SnRhRuTi (F-43m, cubic) | r²SCAN | magnitude of ms(Ru) with SOC 0.46 Bohr magnetons | magnitude of ms(Rh) with SOC 0.44 Bohr magnetons | total spin magnetic moment with spin-orbit coupling 0.99 μB per formula unit
V4NbHf (F-43m, cubic) | r²SCAN | magnitude of ms(V) with SOC 0.27 Bohr magnetons | total spin magnetic moment with spin-orbit coupling 1.76 μB per formula unit
ScSr2Sb2 (Ibam, orthorhombic) | r²SCAN+rVV10 | magnitude of ms(Sc) with SOC 0.55 Bohr magnetons
Rb3La3US8 (R-3m) | r²SCAN+rVV10 | magnitude of ms(U) with SOC 1.75 Bohr magnetons | total spin magnetic moment with spin-orbit coupling 1.88 μB per formula unit
NbYbCa2O6 (Pc, monoclinic) | r²SCAN | magnitude of ms(Yb) with SOC 0.85 Bohr magnetons | total spin magnetic moment with spin-orbit coupling 0.92 μB per formula unit
ZnPt3Ni2 (P4/mmm, tetragonal) | r²SCAN | magnitude of ms(Ni) with SOC 0.95 Bohr magnetons | total spin magnetic moment with spin-orbit coupling 2.46 μB per formula unit
Eu2YTaO6 (P21/c) | r²SCAN | magnitude of ms(Eu) with SOC 6.64 Bohr magnetons
CuPtSbO6 (P-31c) | r²SCAN | magnitude of ms(Cu) with SOC 0.87 Bohr magnetons | magnitude of ms(Pt) with SOC 0.17 Bohr magnetons | total spin magnetic moment with spin-orbit coupling 1.93 μB per formula unit
6H-perovskite Ir2BiBa3O9 | r²SCAN | magnitude of ms(Ir) with SOC 0.15 Bohr magnetons
AmLa6O12 (R-3, rhombohedral) | r²SCAN | magnitude of ms(Am) with SOC 3.07 Bohr magnetons
PuRb3Br7 (Cm, monoclinic) | r²SCAN+rVV10 | magnitude of ms(Pu) with SOC 3.82 Bohr magnetons
TlGdCu2F8 (I422) | r²SCAN+U | magnitude of ms(Gd) with SOC 6.86 Bohr magnetons | magnitude of ms(Cu) with SOC 0.79 Bohr magnetons | total spin magnetic moment with spin-orbit coupling 8.97 μB per formula unit
Nb2PuBa3O9 (P-3m1, trigonal) | r²SCAN | magnitude of ms(Pu) with SOC 3.95 Bohr magnetons
Sr2MnSnSe5 (Cmc21) | r²SCAN+rVV10 | magnitude of ms(Mn) with SOC 4.15 Bohr magnetons
ZnIr2Sr2 (Immm, orthorhombic) | r²SCAN | magnitude of ms(Ir) with SOC 0.19 Bohr magnetons | total spin magnetic moment with spin-orbit coupling 0.34 μB per formula unit
ReMoBiNaO8 (I-4, tetragonal) | r²SCAN+U | magnitude of ms(Re) with SOC 0.25 Bohr magnetons
VCuRb2I6 (C2, monoclinic) | r²SCAN+U+rVV10 | magnitude of ms(V) with SOC 2.09 Bohr magnetons | total spin magnetic moment with spin-orbit coupling 2.02 μB per formula unit
KCuNpS3 (Cmcm) | r²SCAN | magnitude of ms(Np) with SOC 2.83 Bohr magnetons | total spin magnetic moment with spin-orbit coupling 2.88 μB per formula unit
Sn8TiLa4 (Pmm2, orthorhombic) | r²SCAN | magnitude of ms(Ti) with SOC 0.93 Bohr magnetons
PuCaGe2O7 (C2, monoclinic) | r²SCAN | magnitude of ms(Pu) with SOC 3.36 Bohr magnetons | total spin magnetic moment with spin-orbit coupling 3.84 μB per formula unit
Nb2VPt (P42/mmc) | r²SCAN | magnitude of ms(V) with SOC 1.54 Bohr magnetons
PaCaCs2Se4 (P2/m, monoclinic) | r²SCAN+rVV10 | magnitude of ms(Pa) with SOC 0.89 Bohr magnetons
TiFeRhPt (I-4m2) | r²SCAN | magnitude of ms(Ti) with SOC 0.35 Bohr magnetons | magnitude of ms(Fe) with SOC 3.13 Bohr magnetons | magnitude of ms(Rh) with SOC 0.34 Bohr magnetons | magnitude of ms(Pt) with SOC 0.16 Bohr magnetons | total spin magnetic moment with spin-orbit coupling 3.05 μB per formula unit
Na2PaNpO6 (P21/c) | r²SCAN | magnitude of ms(Np) with SOC 1.66 Bohr magnetons | total spin magnetic moment with spin-orbit coupling 1.87 μB per formula unit
PbTcP2O8 (C2/m, monoclinic) | r²SCAN | magnitude of ms(Tc) with SOC 1.67 Bohr magnetons
NpKF4 (Cmmm, orthorhombic) | r²SCAN+U | magnitude of ms(Np) with SOC 3.42 Bohr magnetons
Na3Cr2VTe6 (C2/m) | r²SCAN+rVV10 | magnitude of ms(Cr) with SOC 3.23 Bohr magnetons | magnitude of ms(V) with SOC 2.30 Bohr magnetons | total spin magnetic moment with spin-orbit coupling 8.21 μB per formula unit
AuUI6 (C2/m) | r²SCAN+rVV10 | magnitude of ms(Au) with SOC 0.15 Bohr magnetons | magnitude of ms(U) with SOC 1.61 Bohr magnetons | total spin magnetic moment with spin-orbit coupling 0.96 μB per formula unit
NpSrLi2F8 (C2, monoclinic) | r²SCAN+U | magnitude of ms(Np) with SOC 2.49 Bohr magnetons | total spin magnetic moment with spin-orbit coupling 2.87 μB per formula unit
WK3S4 (Pnma, orthorhombic) | r²SCAN+rVV10 | magnitude of ms(W) with SOC 0.42 Bohr magnetons
Pt2Pd3Rh2 (P-1, triclinic) | r²SCAN | magnitude of ms(Rh) with SOC 1.04 Bohr magnetons | magnitude of ms(Pd) with SOC 0.36 Bohr magnetons | magnitude of ms(Pt) with SOC 0.40 Bohr magnetons | total spin magnetic moment with spin-orbit coupling 3.83 μB per formula unit
Fe4UP12 (Im-3, cubic) | r²SCAN | magnitude of ms(U) with SOC 1.78 Bohr magnetons | total spin magnetic moment with spin-orbit coupling 1.91 μB per formula unit